{"compound": "the reaction Ru(PhEt)(chd)* → Ru(PhEt)* + chd* on Ru(10-15) precovered with 5.9 NH per nm²", "system": "1.69 nm² cell, PhEt: ethylbenzene, chd: 1,3-cyclohexadiene", "method": "rev-vdW-DF2", "remark": "this method missed its lab check on clean surfaces' barriers; the layer rearranges into a higher form than its reference, and a lower one may exist; the search may have missed a lower arrangement of the layer; no saddle, as the path falls straight to the products", "highest energy on the proposed pathway, relative to the vapor-phase reactant [eV]": -2.89}